r²SCAN+rVV10 gives the (1 1 1) facet of vacancy-ordered double perovskite Rb₂HfCl₆ (11.7-Å-thick slab) an E_vac − E_CBM of 2.6 eV.
PBEsol predicts that the (0 1 0) facet of RbVO₃ (Pbcm, No. 57) (5.7-Å-thick slab) has an E_vac − E_CBM of 3.2 eV.